DFT results

We ran SevenNet-0 (machine-learned potential) on HfGe2BiO8 (space group I-4m2) and found that its lowest optical phonon frequency at Γ (imaginary shown as negative) is 88.38 cm-1.